{"formula": "monoclinic Tl3Al3Se4Te2", "sg": "Cm", "xc": "r2SCAN+D3(BJ)", "avg. distance from Al to its 4 NNs [angstrom]": 2.556}
{"formula": "monoclinic ordered In0.6Al0.3Ga0.1P0.2As0.8", "sg": "C2", "xc": "HSE06", "avg. distance from Al to its 4 NNs [angstrom]": 2.456, "avg. distance from Ga to its 4 NNs [angstrom]": 2.483}
{"formula": "monoclinic ordered Ga0.5Al0.25In0.25P0.75As0.25", "sg": "Cm", "xc": "HSE06", "avg. distance from Al to its 4 NNs [angstrom]": 2.401, "avg. distance from In to its 4 NNs [angstrom]": 2.532}
{"formula": "monoclinic ordered MgAl1.5In0.5Te4", "sg": "Pm", "xc": "HSE06", "avg. distance from Al to its 4 NNs [angstrom]": 2.661, "avg. distance from In to its 4 NNs [angstrom]": 2.808}
{"formula": "triclinic ordered Pd2Al0.5Ga0.5S3", "sg": "P1", "xc": "r2SCAN", "avg. distance from Al to its 4 NNs [angstrom]": 2.287}
{"formula": "monoclinic ordered Ga0.4Al0.1In0.5P0.4Sb0.6", "sg": "Cm", "xc": "r2SCAN", "avg. distance from Al to its 4 NNs [angstrom]": 2.642, "avg. distance from In to its 4 NNs [angstrom]": 2.685}
{"formula": "triclinic ordered Al0.75Ga0.25P0.5As0.5", "sg": "P-1", "xc": "HSE06", "avg. distance from Al to its 4 NNs [angstrom]": 2.465}
{"formula": "AlInGa6Te4Se4", "sg": "P1", "xc": "HSE06+D3", "avg. distance from Al to its 4 NNs [angstrom]": 2.582}